DFT results

r2SCAN+rVV10 run on porous OSG low-k dielectric (SiCOH) with Si:CH3 = 3:2 (represented by Si27C18O45H54), reaction Si-O + HCl → Si-Cl + H-O of one molecule with one Si-O bond, TS structure, for one Si–O bond (1.63 Å, Si–O–Si angle 144°) chosen for a low-lying TS, with 3 O and 1 C around the attacked Si and 2 Si around the leaving O (remark: the glass is a bond-switching model) finished: distance from the attacked Si to the leaving O = 1.93 Å, distance from the attacked Si to the molecule's Cl = 2.34 Å, distance from the molecule's Cl to the transferred H = 2.07 Å, distance from the leaving O to the transferred H = 0.99 Å
r2SCAN+rVV10 run on Si22C22O33H66 model of organosilicate glass (SiCOH) with a methyl-to-silicon ratio of 1, reaction Si-O + HCl → Si-Cl + H-O of one molecule with one Si-O bond, at one 1.64 Å bond picked for a low transition state, with the attacked Si bonded to O at 1.62, O at 1.64, O at 1.65 and C at 1.84 Å, and the leaving O to 2 Si at an angle of 127° to the bond, with the molecule beside it, before it reacts (remark: the glass is a bond-switching model) finished: distance from the attacked Si to the leaving O = 1.66 Å, distance from the attacked Si to the molecule's Cl = 3.78 Å, distance from the molecule's Cl to the transferred H = 1.31 Å, distance from the leaving O to the transferred H = 1.78 Å
r2SCAN+rVV10 run on amorphous SiO2 of low density, reaction Si-O + HF → Si-F + H-O of one molecule with one Si-O bond, at one 1.61 Å bond picked as typical, with the attacked Si bonded to 4 O, and the leaving O to 2 Si at an angle of 146° to the bond, with the molecule beside it, before it reacts (remark: the glass is a bond-switching model) finished: distance from the attacked Si to the leaving O = 1.60 Å, distance from the attacked Si to the molecule's F = 3.73 Å, distance from the molecule's F to the transferred H = 0.94 Å, distance from the leaving O to the transferred H = 3.14 Å
r2SCAN+rVV10 run on Si32C16O48H32 model of organosilicate glass (SiCOH) in which one bridge in four is CH2, reaction Si-O + H2O → Si-OH + H-O of one molecule with one Si-O bond, TS, one typical site with d(Si–O) = 1.64 Å and ∠Si–O–Si = 131° before reaction, attacked Si bound to 2 O + 2 C, leaving O to 2 Si (remark: the glass is a bond-switching model; the highest of 2 saddles) finished: distance from the attacked Si to the leaving O = 2.24 Å, distance from the attacked Si to the molecule's O = 1.73 Å, distance from the molecule's O to the transferred H = 2.22 Å, distance from the leaving O to the transferred H = 0.97 Å
r2SCAN+rVV10 run on P-doped amorphous SiO2 (PSG) with eight Si atoms for every P atom (simulation cell Si32P4O74), reaction Si-O + H2O → Si-OH + H-O of one molecule with one Si-O bond, reactant state with the molecule at the site, one scissile bond of 1.63 Å picked for a low-energy TS, attacked Si centre bearing 4 O, departing O bearing 2 Si at 126° to the scissile bond (remark: the glass is a bond-switching model) finished: distance from the attacked Si to the leaving O = 1.64 Å, distance from the attacked Si to the molecule's O = 4.91 Å, distance from the molecule's O to the transferred H = 0.97 Å, distance from the leaving O to the transferred H = 5.25 Å
r2SCAN+rVV10 run on fluorosilicate glass (SiOF) with 7 atomic percent fluorine (model composition Si36F8O68), reaction Si-O + H2O → Si-OH + H-O of one molecule with one Si-O bond, at one typical 1.63 Å bond of the attacked SiO4 unit, leaving O shared by 2 Si with a bond angle of 130°, product-state values (remark: the glass is a bond-switching model) finished: distance from the attacked Si to the leaving O = 2.89 Å, distance from the attacked Si to the molecule's O = 1.62 Å, distance from the molecule's O to the transferred H = 2.56 Å, distance from the leaving O to the transferred H = 0.97 Å
r2SCAN+rVV10 run on Si36O75H6 model of amorphous SiO2 with a 1:6 OH-to-Si ratio, reaction Si-O + NH3 → Si-NH2 + H-O of one molecule with one Si-O bond, at the saddle point for breaking a typical 1.61 Å bond between the Si under attack (4 O neighbors) and the leaving O (2 Si neighbors, bond angle 134°) (remark: the glass is a bond-switching model) finished: distance from the attacked Si to the leaving O = 2.66 Å, distance from the attacked Si to the molecule's N = 1.80 Å, distance from the molecule's N to the transferred H = 1.04 Å, distance from the leaving O to the transferred H = 1.77 Å
r2SCAN+rVV10 run on glassy Si2N2O, reaction Si-O + NH3 → Si-NH2 + H-O of one molecule with one Si-O bond, product, one typical site with d(Si–O) = 1.64 Å and ∠Si–O–Si = 114° before reaction, attacked Si bound to 1 O + 3 N, leaving O to 2 Si (remark: a learned potential made the glass; other bonds change too; the attacked bond doesn't fully break) finished: distance from the attacked Si to the leaving O = 1.84 Å, distance from the attacked Si to the molecule's N = 1.93 Å, distance from the molecule's N to the transferred H = 3.17 Å, distance from the leaving O to the transferred H = 1.01 Å